Simulation summary

r2SCAN+rVV10 on rescaled rev-vdW-DF2 geometries predicts that subsurface interstitial H under the Al-terminated Al3Ta(110) surface (1.4 H atoms/nm², most stable site 2.15 to 5 Å deep) (remark: the same calculation in rev-vdW-DF2 missed its lab check on pure metals) has an absorption energy (H taken from gaseous ½ H2, negative if exothermic) of 0.48 eV and an energy relative to H on the surface of 0.47 eV. r2SCAN+rVV10 on rescaled rev-vdW-DF2 geometries predicts that interstitial nitrogen just below the aluminum-terminated (110) surface of Al3Ti (1.4 N atoms/nm², most stable site up to 2.15 Å deep) (remark: the same calculation in rev-vdW-DF2 missed its lab check on pure metals) has an absorption energy (N taken from gaseous NH3 minus 3/2 H2, negative if exothermic) of -0.41 eV and an energy relative to N on the surface of 0.02 eV. rev-vdW-DF2 gives F absorbed interstitially just under the (0001) surface of Ti (1.9 F atoms/nm², most stable site up to 2.15 Å deep) (remark: this method missed its lab check on pure metals; magnetic, but relaxed without spin) an absorption energy (F taken from gaseous HF minus ½ H2, negative if exothermic) of -0.40 eV and an energy relative to F on the surface of 2.52 eV. r2SCAN+rVV10 on rescaled rev-vdW-DF2 geometries gives C absorbed interstitially just under the (100) surface of Mo (1.3 C atoms/nm², most stable site up to 2.15 Å deep) (remark: the same calculation in rev-vdW-DF2 missed its lab check on pure metals) an absorption energy (C taken from gaseous CH4 minus 2 H2, negative if exothermic) of 1.76 eV and an energy relative to C on the surface of 1.86 eV.